First-principles data

Ca$_2$MoO$_5$ (space group P1) by HSE06 => formation enthalpy -2.6 eV atom⁻¹
VWO4 (space group Pbcn) by r2SCAN+U => formation enthalpy -2.3 eV atom⁻¹
CdS$_2$O$_3$·2H$_2$O (space group P2$_1$/c) by r2SCAN+rVV10 => formation enthalpy -1.1 eV atom⁻¹
NiMnSc2O6 (space group P21/c) by r2SCAN+U => formation enthalpy -2.8 eV atom⁻¹